Compound & Case & Functional & Saddle-point volume per cation site [Å^3] & c/a (TS) & Theoretical band-gap energy (at the transition state) [eV] \\
\hline
wurtzite-type AlN containing O at 6.25% of anion sites and charge-balancing cation vacancies at 2.08% of cation sites & (0001) film at +2% biaxial strain, Al47N45O3 cell, uniform polarization reversal through the layered hexagonal structure & r2SCAN+rVV10 & 18.57 & 1.352 & 4.20 \\